Simulation summary

1. Co₂NiGa₃ [P4/mmm, #123], Cu incorporated on the Co sublattice (CuCo), substituted fraction x = 1/8: HSE06 density of states within about 0.4 eV of the Fermi level 0.274 states/eV per atom
2. Y₂SnC [P6₃/mmc, #194], (10-10)-oriented surface, thickness t = 15.5 Å: HSE06 density of states within about 0.2 eV of the Fermi level 0.278 states/eV per atom
3. ZrIr₂Pd [P4/mmm, #123]: r²SCAN+SOC density of states within about 0.4 eV of the Fermi level 0.656 states/eV per atom
4. ZrPt₂S₂Se₄ [Cm, #8]: rVV10 calculated widest gap near the Fermi level 0.375 eV, calculated gap between filled and empty levels 0.375 eV
5. Ta₂Ru₃IrAl₂ [P4mm, #99], (110)-oriented surface, thickness t = 4.3 Å: HSE06 (remark: doubtful: it includes the strain energy of another functional's geometry) surface energy 2.43 J/m2
6. Nb₅PdSe₈ [P1, #1], close dopant pair: GFN1-xTB (tight binding) (remark: doubtful: it includes the strain energy of another functional's geometry) interaction energy of the pair (negative for attraction) -0.152 eV
7. ScRhAu₂ [I4/mmm, #139]: PBEsol (remark: without LO-TO splitting) top optical phonon 236 cm-1
8. Cu3CoSe4 [P-43m]: TM net moment 0.20 μB/atom
9. ordered Hf₀.₂Zr₀.₆Ti₀.₂N [I4mm, #107]: PET-OMat-S (machine-learned potential) energy of formation -1.78 eV/atom
10. MgCuAs [P3m1, #156], (11-20)-oriented surface, thickness t = 6.2 Å: HSE06 electron affinity 4.08 eV
11. AgCuTl₂Cl₆ [I4/mmm, #139]: rMS-RPBEl density of states within about 0.4 eV of the Fermi level 0.213 states/eV per atom
12. Ca3Ag2Zn2P4 [P-3m1], neutral Zn vacancy, 33-atom cell, from the pure elements: HSE06 (remark: doubtful: it includes the strain energy of another functional's geometry) defect formation energy 1.87 eV
13. W₆Nb₅MoPt₄ [I-42m, #121]: PET-OMAD-S (machine-learned potential) (remark: doubtful: it relaxed to a cell whose proportions differ from the given one's by over 8%) energy of formation -0.11 eV/atom
14. Nb₂TiC₃ [C2/m, #12]: PBEsol bulk modulus 303 GPa
15. Cu₂Te₂O₅Cl₂ [P-4, #81], S incorporated on the Cl sublattice (SCl), 12.5% S-doped: HSE06 (remark: not the ground state) calculated widest gap near the Fermi level 1.538 eV, calculated gap between filled and empty levels 1.538 eV, net spin moment of the cell 7 μB, largest spin moment on one atom 0.713 μB
16. wurtzite gallium monoarsenide [P6₃mc, #186], Mo incorporated on the Ga sublattice (MoGa), substituted fraction x = 1/18: r2SCAN lattice constant a 4.000 Å, lattice constant c 6.598 Å, mean distance from the doped site to its 4 nearest neighbours 2.450 Å, change in volume per atom 0.505 %